HSE06 on r2SCAN geometries run on amorphous indium-zinc oxide (1:3 In:Zn), In atom (bonded to 5 O; 3.66 Å from the defect) at interstitial H (charge +1; as a hydroxyl; nearest metals Zn at 2.4 Å, Zn at 2.4 Å, Zn at 2.5 Å, Zn at 2.5 Å and In at 3.0 Å) (remark: such values missed their lab check, which had only other elements; a learned potential made the glass; includes a lasting rearrangement of the glass; the sign means little, as η is near 1) finished: quadrupole coupling C_Q of ¹¹⁵In = -59 MHz
GGA-PBEsol run on hydroxylated h-La2O3(0001) (10.0 OH nm⁻²), band of the bend of OH bonded to three La (the highest in wavenumber of 3 such; one mode per cell) at the reacting site before the step O-H* + MoO2Cl2 → O-MoO2Cl* + HCl, simulation cell of 1.2 nm² (remark: not checked against measurements; one of several forms of this termination) finished: infrared intensity (per cell, field normal to the surface) = 0.6 km/mol
HSE06-D3(BJ)//r2SCAN+rVV10 run on amorphous Si2N2O with 1.7 NH2, 3.4 OH and 3.4 NH per nm², reaction NH2* + H2O → OH* + NH3 (surface group's replacement), 1.18 nm² cell (remark: not checked against measurements; its edge-sharing tetrahedra may be unusually reactive; one patch of a glass that a learned potential made) finished: activation barrier (from the adsorbed state) = 1.32 eV, transition-state energy (relative to the separated reactants) = 0.45 eV, reverse barrier (from the adsorbed products) = 0.85 eV
rev-vdW-DF2 run on bare (0001) facet of β-phase Si3N4, band of the C-H stretch of CH3 bonded to two Si (the highest in wavenumber of 3 such; one mode per cell) at the reacting site after the step SiMe3(NMe2) → SiMe3* + NMe2*, simulation cell of 1.5 nm² (remark: not checked against measurements; the product may have lower forms) finished: infrared intensity (per cell, field normal to the surface) = 0.0 km/mol